At the TM level, the neutral In_{Bi} defect (next to 8 Bi and 4 Ca) in Ca2InBi5 (I4/mmm, tetragonal) (32-atom host supercell, chemical potentials taken from the elemental phases) (remark: doubtful: it includes the strain energy of another functional's geometry) shows a ΔEf of 0.09 eV.